Q: What does PBEsol give for Ge3Si2C (P3m1) (+0.8% biaxial strain in the (11-20) plane)?
A: The V/N is 18.3 Å³ per atom.

Q: What does TPSS give for N3TaW2 (R32)?
A: The V/N is 10.5 Å³ per atom.

Q: What does PBEsol give for MnP4Ru (P2/m)?
A: The V/N is 13.6 Å³ per atom.

Task: estimate the r²SCAN+rVV10 result for Al4NiZn3 (P4/mmm).
Answer: V/N 14.3 Å³ per atom

Q: What does HSE06 give for ordered W0.25Mo0.75 (P4/nmm)?
A: The V/N is 15.5 Å³ per atom.

Task: estimate the LDA result for CRu2 (Pnnm).
Answer: V/N 11.0 Å³ per atom

Q: What does PBEsol give for Y5RuAl4 (P4/mmm)?
A: The V/N is 21.9 Å³ per atom.

Task: estimate the rVV10 result for AsP7S12 (P1).
Answer: V/N 23.1 Å³ per atom

Q: What does PBEsol give for FrPtF6 (R-3m) (+1% biaxial strain in the (0001) plane) (remark: doubtful: two programs disagree under PBEsol)?
A: The V/N is 19.6 Å³ per atom.

Q: What does PBEsol give for AlIn2N4Sc (C2/m)?
A: The V/N is 11.2 Å³ per atom.

Task: estimate the MACE-MPA-0 (machine-learned potential) result for Ag2In2Se3Te (C2).
Answer: V/N 30.6 Å³ per atom

Q: What does PET-OMat-S (machine-learned potential) give for C2CaN4Zn (R-3m) (superlattice with 2/2 periodicity)?
A: The V/N is 12.9 Å³ per atom.

Q: What does MACE-MPA-0 (machine-learned potential) give for InRh2Sc (Fm-3m)?
A: The V/N is 16.8 Å³ per atom.

Q: What does PET-MAD-S 1.6 (machine-learned potential) give for Ge7Pb (P3m1)?
A: The V/N is 25.3 Å³ per atom.

Task: estimate the LDA result for Mn6N (P-31m).
Answer: V/N 9.5 Å³ per atom

Q: What does PET-MAD-S 1.6 (machine-learned potential) give for TlSe-type In0.5Ga0.5Te ((110) in-plane biaxial strain of -1%)?
A: The V/N is 30.4 Å³ per atom.

Q: What does vdW-DF3-opt1 give for Bi2GeSnTe5 (R3m) (under uniaxial strain of +2.4% in the [1-100] direction)?
A: The V/N is 32.7 Å³ per atom.

Task: estimate the PET-OMat-S+D3(BJ) (machine-learned potential) result for CsKMg2Sb2 (P4mm).
Answer: V/N 33.5 Å³ per atom

Task: estimate the GFN1-xTB (tight binding) result for Ga3AlNAs3 (P3m1).
Answer: V/N 20.6 Å³ per atom

Q: What does r²SCAN+SOC give for CuMgZr (P4/nmm)?
A: The V/N is 18.6 Å³ per atom.

Task: estimate the TM result for AlP (P42/mnm).
Answer: V/N 21.2 Å³ per atom

Task: estimate the HSE06 result for CdSe2Te2Zn3 (R3m).
Answer: V/N 27.5 Å³ per atom

Task: estimate the PET-OMat-S (machine-learned potential) result for Al3CW8 (P422).
Answer: V/N 14.6 Å³ per atom

Task: estimate the HSE06 result for In4GaAsSb4 (R3m) (at 3 GPa).
Answer: V/N 30.8 Å³ per atom